With rev-vdW-DF2 on r2SCAN+rVV10 geometries, we obtain for the reaction La-O + HF → La-F + H-O of one molecule with one La-O bond in amorphous La2Hf2O7 (at one 2.55 Å bond picked as typical, with the attacked La bonded to 8 O, and the leaving O to 1 Hf and 3 La at angles of 90°, 102° and 103° to the bond) (remark: the same calculation in r2SCAN+rVV10 missed its lab check on reaction energies; a learned potential made the glass; other bonds change too; the search is unsure in glasses with a metal; the molecule falls apart with no barrier; the attacked bond doesn't fully break) a reaction energy relative to the gas-phase molecule and the pristine glass (negative = exothermic) of -0.23 eV.